Simulation summary

Crystal  Space group  Method  Enthalpy of formation [eV atom⁻¹]
FeLi4Sb2  No. 91  r2SCAN meta-GGA  -0.50
Sn2Li5Na  No. 160  DFT (PBEsol)  -0.33
MoSe2O7  No. 1  r2SCAN+rVV10  -1.24
Ir6RhOs  No. 225  r2SCAN meta-GGA  0.00
LuAuSi  P-6m2  r2SCAN meta-GGA  -0.82
Ta2CeSr2N6  No. 139  r2SCAN meta-GGA  -1.53
In2Na4H  No. 65  r2SCAN+rVV10  -0.18
BaSi4  No. 166  r2SCAN meta-GGA  -0.16
NbAsSe  Immm  r2SCAN meta-GGA  -0.71
MoPt2-type Pt2W  -  DFT (PBEsol)  -0.38
Co2ZnB2  Cmmm  r2SCAN+rVV10  -0.15
MgVO5PF2  No. 41  r2SCAN meta-GGA  -2.78
HgPbO3  No. 161  r2SCAN meta-GGA  -0.71
ZrP2O7  No. 148  vdW-DF3-opt2  -2.73
AlCuZr  No. 74  r2SCAN meta-GGA  -0.46
MgSr2As2  No. 36  r2SCAN+rVV10  -1.28